Simulation summary

Formula; Case; Method; Remark; Result
aqueous-phase Si–H scission of SiHF2-H by the OH⁻ ion; 3 further explicit waters, etchant at 1 mol/L, associative path; PBE0-D3(BJ)/SMD//B3LYP-D4; "this method missed its lab check; another path, with a much lower barrier, may be taken instead"; "ΔG‡(25 °C, largest rise from reactants or any earlier minimum) 71.4 kJ/mol; common logarithm of the transition-state theory (TST) rate per bond per second in 1 molar etchant at 25 °C 0.3"
neutral Si–Ge bond hydrolysis in SiH2(GeH3)–GeH3 (SiGe cluster model) in water; 3 further explicit waters, in pure water, an alternative to the lowest path found, direct path with no adduct; LC-ωPBE-D3(BJ)/SMD//B3LYP-D4; "this method missed its lab check; rough, as a constrained structure stands in for a saddle; ωB97M-V's barriers for Ge and SiGe are far above those from measured etch rates"; ΔG‡(25 °C, largest rise from reactants or any earlier minimum) 138.4 kJ/mol
aqueous cleavage of the Si-Si bond of SiH3-SiH3 (a cluster model of silicon) by HF2⁻ with NH4⁺; 3 further explicit waters, etchant at 1 mol/L, its parts already together, associative path; DLPNO-CCSD(T)/CBS//B3LYP-D4 plus ωB97M-V/SMD solvation; this method missed its lab check; "ΔG‡(25 °C, largest rise from reactants or any earlier minimum) 109.3 kJ/mol; log10 of the per-bond transition state theory rate in s⁻¹ at 25 °C with 1 M preformed etchant complex -6.3"
aqueous cleavage of the Si-Si bond of Si(SiH3)(CH3)(OH)-SiH3 (a cluster model of silicon with carbon) by water; 3 further explicit waters, in pure water, direct path with no adduct; ωB97M-V/SMD//B3LYP-D4; this method missed its lab check; "ΔG‡(25 °C, largest rise from reactants or any earlier minimum) 106.0 kJ/mol; log10 of the pseudo-first-order Eyring rate constant per bond in s⁻¹ at 25 °C in pure water -5.8"
aqueous cleavage of the Si-O bond of Si(OSiH3)2(SiH3)-OSiH3 (a cluster model of silicon's native oxide) by acid hydrolysis with H3O⁺; 3 further explicit waters, etchant at 1 mol/L, associative path; ωB97M-V/C-PCM//B3LYP-D4; "this method missed its lab check; probably too high, as the hydronium must stay beside the bond"; "ΔG‡(25 °C, largest rise from reactants or any earlier minimum) 97.2 kJ/mol; common logarithm of the transition-state theory (TST) rate per bond per second in 1 molar etchant at 25 °C -4.2"
aqueous-phase oxidation by Cl2 of the Si-H bond in silicon modeled as a SiH(SiH3)2-H cluster; 3 further explicit waters, etchant at 1 mol/L, one-step oxidation; LC-ωPBE-D3(BJ)/SMD//B3LYP-D4; this method missed its lab check; "ΔG‡(25 °C, largest rise from reactants or any earlier minimum) 54.2 kJ/mol; common logarithm of the transition-state theory (TST) rate per bond per second in 1 molar etchant at 25 °C 3.3"
aqueous reaction of OH⁻ with [In(OH)3-OSi(OH)3]⁻ (a cluster representing a silicate of In) that breaks the In–O bond; 3 further explicit waters, etchant at 1 mol/L, hydrolysis; LC-ωPBE-D3(BJ)/SMD//B3LYP-D4; "this method missed its lab check; continuum solvation is poor at so high a charge; the metal has fewer neighbors than in many solids, so may react far more easily than its film; the metal may hold too few waters; ωB97M-V's barriers on metals are below measured ones; forms with a further bridge, which can be much lower, were left out"; "ΔG‡(25 °C, largest rise from reactants or any earlier minimum) 33.3 kJ/mol; common logarithm of the transition-state theory (TST) rate per bond per second in 1 molar etchant at 25 °C 7.0"
Si-N cleavage reaction in silicon nitride wet etching by aqueous HF2⁻ (model cluster SiF3-NHSiH3); 3 further explicit waters, etchant at 1 mol/L, associative path; ωB97M-V/SMD//B3LYP-D4; "this method missed its lab check; ωB97M-V's Si-N barriers are far below those from measured etch rates"; "ΔG‡ at 25 °C (maximum rise in G from the reactants or any prior on- or off-path minimum) 25.8 kJ/mol; common logarithm of the transition-state theory (TST) rate per bond per second in 1 molar etchant at 25 °C 8.3"
aqueous cleavage of the Si-O bond of Si(OSiH3)F2-OSiH3 (a cluster model of SiO2) by water (helped by NH4⁺); 3 further explicit waters, etchant at 1 mol/L, associative path; PBE0-D3(BJ)/SMD//B3LYP-D4; this method missed its lab check; "ΔG‡(25 °C, largest rise from reactants or any earlier minimum) 58.3 kJ/mol; common logarithm of the transition-state theory (TST) rate per bond per second in 1 molar etchant at 25 °C 2.6"
aqueous cleavage of the Si-O bond of SiF3-OSi(CH3)3 (a cluster model of a silylated oxide or low-k film) by water (helped by H3PO4); 3 further explicit waters, etchant at 1 mol/L, associative path; ωB97M-V/SMD//B3LYP-D4; this method missed its lab check; "ΔG‡(25 °C, largest rise from reactants or any earlier minimum) 55.9 kJ/mol; common logarithm of the transition-state theory (TST) rate per bond per second in 1 molar etchant at 25 °C 3.0; Eyring log(k2/M⁻¹ s⁻¹) per bond at 25 °C and infinite dilution 3.0"
aqueous-phase hydrolysis of the Si-N linkage by H3O⁺ in the Si(CH3)2(NH2)-NHSiH3 cluster representing SiCN; 3 further explicit waters, etchant at 1 mol/L, an alternative to the lowest path found, associative path; r2SCAN-D4/SMD//B3LYP-D4; "this method missed its lab check; ωB97M-V's Si-N barriers are far below those from measured etch rates"; ΔG‡(25 °C, largest rise from reactants or any earlier minimum) 63.2 kJ/mol
OH⁻-induced splitting of Ti(OH)2F-OTi(OH)3 (TiO2 model cluster) at its Ti–O bond under aqueous conditions; 3 further explicit waters, etchant at 1 mol/L, hydrolysis; PBE0-D3(BJ)/SMD//B3LYP-D4; "this method missed its lab check; the metal has fewer neighbors than in many solids, so may react far more easily than its film; the metal may hold too few waters; ωB97M-V's barriers on metals are below measured ones; forms with a further bridge, which can be much lower, were left out"; "ΔG‡(25 °C, largest rise from reactants or any earlier minimum) 47.9 kJ/mol; common logarithm of the transition-state theory (TST) rate per bond per second in 1 molar etchant at 25 °C 4.4"
the aqueous cleavage of the Si-Si bond of SiH(OH)-SiH2 in the ring SiH(OH)(SiH2)4 (a cluster model of amorphous silicon) by water; 3 further explicit waters, in pure water, direct path with no adduct; LC-ωPBE-D3(BJ)/SMD//B3LYP-D4; this method missed its lab check; "ΔG‡(25 °C, largest rise from reactants or any earlier minimum) 100.3 kJ/mol; log10 of the pseudo-first-order Eyring rate constant per bond in s⁻¹ at 25 °C in pure water -4.8"
SiH3-H + HO2⁻ reaction (Si–H oxidation in water); 3 further explicit waters, etchant at 1 mol/L, multistep oxidation; DLPNO-CCSD(T)/CBS//B3LYP-D4 plus ωB97M-V/SMD solvation; this method missed its lab check; "ΔG‡(25 °C, largest rise from reactants or any earlier minimum) 69.7 kJ/mol; common logarithm of the transition-state theory (TST) rate per bond per second in 1 molar etchant at 25 °C 0.6"
aqueous oxidation of the Ge-Si bond of GeH-Si at a corner of a ten-atom cage cut from silicon and capped with H, as on a (111) face, with Si elsewhere (a cluster model of SiGe) by H2O2; 3 further explicit waters, etchant at 1 mol/L, an alternative to the lowest path found, one-step oxidation; r2SCAN-D4/SMD//B3LYP-D4; "this method missed its lab check; ωB97M-V's barriers for Ge and SiGe are far above those from measured etch rates"; ΔG‡(25 °C, largest rise from reactants or any earlier minimum) 91.1 kJ/mol
Ti–O bond-breaking step in the wet etching of TiO2 (modeled by the Ti(OH)3-OTi(OH)3 cluster) by aqueous HO2⁻ with retention of the etchant's O–O bond; 3 further explicit waters, etchant at 1 mol/L, a path on which the metal first binds the new group; ωB97M-V/SMD//B3LYP-D4; "this method missed its lab check; the metal has fewer neighbors than in many solids, so may react far more easily than its film; the metal may hold too few waters; ωB97M-V's barriers on metals are below measured ones; forms with a further bridge, which can be much lower, were left out"; "ΔG‡(25 °C, largest rise from reactants or any earlier minimum) 46.2 kJ/mol; common logarithm of the transition-state theory (TST) rate per bond per second in 1 molar etchant at 25 °C 4.7"
aqueous cleavage of the Si-O bond of Si(OH)-O at a corner of the cage Si4O6, whose other corners bear H (a cluster model of SiO2) by OH⁻; 3 further explicit waters, etchant at 1 mol/L, associative path; ωB97M-V/C-PCM//B3LYP-D4; this method missed its lab check; "ΔG‡(25 °C, largest rise from reactants or any earlier minimum) 62.4 kJ/mol; common logarithm of the transition-state theory (TST) rate per bond per second in 1 molar etchant at 25 °C 1.9"
aqueous cleavage of the Si-H bond of Si(OSiH3)(SiH3)2-H (a cluster model of silicon's native oxide) by F⁻; 3 further explicit waters, etchant at 1 mol/L, associative path; ωB97M-V/C-PCM//B3LYP-D4; this method missed its lab check; "ΔG‡(25 °C, largest rise from reactants or any earlier minimum) 89.1 kJ/mol; common logarithm of the transition-state theory (TST) rate per bond per second in 1 molar etchant at 25 °C -2.8"
Si-Si bond breaking in SiH(GeH3)2-SiH3 (cluster model of SiGe, etchant: HF, solvent: water); 3 further explicit waters, etchant at 1 mol/L, direct path with no adduct; ωB97M-V/SMD//B3LYP-D4; this method missed its lab check; "ΔG‡(25 °C, largest rise from reactants or any earlier minimum) 119.0 kJ/mol; common logarithm of the transition-state theory (TST) rate per bond per second in 1 molar etchant at 25 °C -8.1; Eyring log(k2/M⁻¹ s⁻¹) per bond at 25 °C and infinite dilution -8.1"
cleavage of the Si-O bond in the hydrogen silsesquioxane model cluster SiH(OH)2-OSiH3 by aqueous H3PO4; 3 further explicit waters, etchant at 1 mol/L, associative path; ωB97M-V/SMD//B3LYP-D4; this method missed its lab check; "ΔG‡(25 °C, largest rise from reactants or any earlier minimum) 71.2 kJ/mol; common logarithm of the transition-state theory (TST) rate per bond per second in 1 molar etchant at 25 °C 0.3; Eyring log(k2/M⁻¹ s⁻¹) per bond at 25 °C and infinite dilution 0.3"
the aqueous cleavage of the Zn-O bond of Zn(OH)(H2O)2-OIn(OH)2(H2O) (a cluster model of an oxide of In, Ga, Zn or Sn, such as IGZO or ITO) by HCl; 3 further explicit waters, etchant at 1 mol/L, its parts already together, a path on which the metal first binds the new group; PBE0-D3(BJ)/SMD//B3LYP-D4; "this method missed its lab check; the metal has fewer neighbors than in many solids, so may react far more easily than its film; the metal may hold too few waters; ωB97M-V's barriers on metals are below measured ones; forms with a further bridge, which can be much lower, were left out"; "ΔG‡(25 °C, largest rise from reactants or any earlier minimum) 31.5 kJ/mol; log10 of the per-bond transition state theory rate in s⁻¹ at 25 °C with 1 M preformed etchant complex 7.3"
aqueous cleavage of the Sn-O bond of Sn(CH3)(OH)2-OSn(OH)2CH3 (a cluster model of a tin-oxo resist) by F⁻; 3 further explicit waters, etchant at 1 mol/L, a path on which the metal first binds the new group; r2SCAN-D4/SMD//B3LYP-D4; "this method missed its lab check; the metal has fewer neighbors than in many solids, so may react far more easily than its film; the metal may hold too few waters; ωB97M-V's barriers on metals are below measured ones; forms with a further bridge, which can be much lower, were left out"; "ΔG‡(25 °C, largest rise from reactants or any earlier minimum) 35.3 kJ/mol; common logarithm of the transition-state theory (TST) rate per bond per second in 1 molar etchant at 25 °C 6.6"
Si–Ge bond cleavage in Si(SiH3)2(OH)-GeH3 (a cluster model of SiGe) by F⁻ in aqueous solution; 3 further explicit waters, etchant at 1 mol/L, associative path; ωB97M-V/C-PCM//B3LYP-D4; "this method missed its lab check; rough, as its top isn't a saddle; a lower path may exist; ωB97M-V's barriers for Ge and SiGe are far above those from measured etch rates"; "ΔG‡(25 °C, largest rise from reactants or any earlier minimum) 52.9 kJ/mol; common logarithm of the transition-state theory (TST) rate per bond per second in 1 molar etchant at 25 °C 3.5"
aqueous oxidation of the Si-C bond of Si(OH)3-CH3 (a cluster model of a low-k organosilicate) by peracetic acid; 3 further explicit waters, etchant at 1 mol/L, multistep oxidation; ωB97M-V/SMD//B3LYP-D4; "this method missed its lab check; probably too high, as this functional overestimates saddles with a long O-O bond"; "ΔG‡(25 °C, largest rise from reactants or any earlier minimum) 160.8 kJ/mol; common logarithm of the transition-state theory (TST) rate per bond per second in 1 molar etchant at 25 °C -15.4; Eyring log(k2/M⁻¹ s⁻¹) per bond at 25 °C and infinite dilution -15.4"